Simulation summary

SrZnTaN3 [Cc] by DD-RSH-CAM with spin-orbit coupling => theoretical E_g 4.17 eV
Si2OS3 [C2, no. 5], window: 120 400 by r2SCAN+D4 (remark: with a line 74% as strong at 357 cm⁻¹) => wavenumber of the most intense Raman band in the 120–400 cm⁻¹ region 317 cm⁻¹
Sn11Ti3O7 [C2/m, no. 12] by r²SCAN => magnetic moment 0.00 μB per atom
Cu3PSe2S2 [Pmn21, no. 31] by HSE06 with spin-orbit coupling where it matters, over all directions => m_e* 0.69 m_e
Ag2Cd2GaAsSe6 [Cm] by TASK => theoretical difference between the minimum direct gap and the fundamental gap with the TASK functional 0.01 eV
LiNaC12 [P6/mmm, no. 191], spin-orbit: if heavy by r2SCAN with the coupling to phonons => linear specific heat coefficient γ_el (r2SCAN, incl. any SOC correction) 7.94 mJ/(mol K²)
Y2B5 [P21/c, no. 14] by r²SCAN => mean atomic volume 12.5 A^3/atom
Mo3MgTe4I4 [R3m, no. 160] by HSE => theoretical E_g 0.88 eV
Sc2HfN3 [P-3m1], spin-orbit: if heavy by the bands' velocities (r2SCAN, with PBEsol's spin-orbit correction) => r2SCAN plasma energy including any spin-orbit correction 5.35 eV
Al3Ni2Mn [Cmmm, no. 65] by r²SCAN (remark: the magnetic order is undecided) => magnetic moment 0.56 μB per atom
K2CdZn2GeTe6 [C2/c], temperature: 300 by Boltzmann equation in PET-MAD, on a structure that the potential relaxed and DFT didn't => wave-like tunneling fraction of κ_L at 300 K from the Boltzmann transport equation with a machine learning potential 53.88 %, 4ph share of the total scattering rate of heat-carrying phonons at 300 K (phonon BTE with an ML potential) 15.1 %, Λ at κ_cum/κ_L = 0.5 (MLP-based phonon BTE, 300 K) 4.7 nm, a-axis lattice thermal conductivity at 300 K (BTE, machine-learned potential) 0.37 W/m-K, κ_ph,b (300 K, MLIP + BTE) 0.29 W/m-K, lattice thermal conductivity along the c axis at 300 K (BTE, MLIP) 0.18 W/m-K
MoPb3O6 [C2/c, no. 15] by Meep, on r2SCAN with the gap of HSE06 => WGP extinction ratio at λ = 193 nm 38.5 dB, wire grid polariser transmission at 193 nm 27 %
Al2O3 [C2/m, no. 12] by HSE => theoretical minimum direct band gap 6.20 eV; vs measured: Al2O3 (α, R-3c): band gap 8.8 eV (direct)
ZnMgSrN2 [P-3m1, no. 164] by HSE => theoretical E_g 2.06 eV
OsGaAl [P3112], (0001) surface by r²SCAN => γ_surf 1.96 J/m2
VO2F [Cmcm] by r2SCAN+U => formation energy from the elements -2.40 eV/atom
TlPdF5 [P212121] by r²SCAN => ρ 6.19 g cm⁻³, energy relative to the most stable decomposition products 73 meV/atom, cohesion energy 3.19 eV/atom
Gd8W7Mo5O48 [P1] by r²SCAN => incompressibility 30 GPa
SnBi2AgTlSe2S3 [R3m, no. 160] by r2SCAN+rVV10 => G-modulus 17 GPa, elastic modulus (E) 47 GPa
Zn2P2S(100) slab [I-4m2, no. 119] by r²SCAN (remark: perhaps lowered by a distortion) => γ_surf 0.69 J/m2
Al2CuAsSe2 [I-4m2, no. 119] by Boltzmann equation in r2SCAN => Wigner coherence term as a fraction of the total lattice thermal conductivity at 300 K (r2SCAN, Boltzmann transport) 1.05 %, max-to-min anisotropy ratio of the phonon thermal conductivity at 300 K from r²SCAN BTE calculations 2.10, κ_lat along the lowest-conductivity axis (T = 300 K, BTE, r²SCAN) 4.79 W/m-K, r2SCAN Boltzmann-equation mean phonon linewidth relative to frequency at 300 K 1.40 %, Tr(κ_L)/3 (r2SCAN, T = 300 K) 8.3 W/m-K
Be6Ni [R-3, no. 148] by r²SCAN => magnetic moment 0.00 μB per atom
NbKS2 [P63/mmc, no. 194] by r²SCAN => ρ 4.06 g cm⁻³, energy relative to the most stable decomposition products -9 meV/atom, cohesion energy 4.70 eV/atom
Rh2InP [Pmmn], (001) surface by r²SCAN => γ_surf 1.19 J/m2
GaNi2O4 [Imma, no. 74] by r²SCAN (remark: the magnetic order is undecided) => magnetic moment 0.14 μB per atom
Re3AlO12(11-20) slab [R3m, no. 160] by r²SCAN (remark: perhaps lowered by a distortion) => γ_surf 0.31 J/m2
PtRh3Y3LaSbTe3 [R3m, no. 160] by HSE => theoretical E_g 0.77 eV
Al2Y4O [I4/mmm, no. 139] by r²SCAN => line resistivity at 8 nm linewidth and 300 K (square cross-section, r2SCAN with any spin-orbit coupling correction) 146.3 μΩ-cm, r2SCAN Drude scattering time τ of electrons at 300 K, including any SOC correction 17.0 fs, electrical resistivity due to phonon scattering at 77 K in the Ziman approximation, using r2SCAN with any correction for spin-orbit interaction 20.05 μΩ-cm, r2SCAN plasma energy including any spin-orbit correction 1.60 eV, temperature coefficient of resistivity (TCR) due to electron-phonon scattering at 300 K 0.358 % per K, r2SCAN electrical resistivity anisotropy ratio (max/min, including any SOC correction) 1.54
Al6As4O15 [C2/c] by r²SCAN => mean atomic volume 12.9 A^3/atom
ordered Hg0.5Cd1.5InAsS2 [P1, no. 1], bands: hse06, direction: fastest, kelvin: 300, field: 100, length: 50 by ensemble Monte Carlo (on r2SCAN's valleys corrected by HSE06) => electron peak velocity v_peak 2.20 10⁷ cm/s, electric field to reach 90% of the maximum electron drift velocity 18 kV/cm, electron peak-velocity field 24 kV/cm, electron velocity roll-off from the peak field E_p to 2E_p 32 %, electron drift velocity at 100 kV/cm 0.91 10⁷ cm/s, average electron energy at 100 kV/cm 1.216 eV
Nb5ScC6 [P-3m1, no. 164], spin-orbit: if heavy by isotropic Eliashberg theory in r2SCAN => isotropic Eliashberg T_c 12.2 K
Pd4CuO5 [Ama2, no. 40], temperature: 300 by Boltzmann equation in r2SCAN+U => r2SCAN+U BTE mode-averaged phonon linewidth normalized by frequency at 300 K 0.40 %, off-diagonal share of the phonon thermal conductivity at 300 K in an r2SCAN+U BTE calculation 2.00 %